DFT results

1. bare MgO (100) substrate, surface Mg atom (bonded to 5 O, and to O of the adsorbate; 0.1 Å above the adsorbate-free surface's top heavy atom) beside intact adsorbed MeOH, surface coverage 0.71 nm⁻²: r2SCAN on r2SCAN+rVV10 geometries ground-state QTAIM charge of Mg 1.68 e, QTAIM charge of Mg in the presence of the core hole, including the hole's charge 2.29 e